Simulation summary

HSE06 hybrid DFT predicts that Zn₂Ni₃Ti (P3̄m1) has a density of electronic states g(E) within roughly 0.4 eV on either side of the Fermi level of 0.509 states/eV per atom.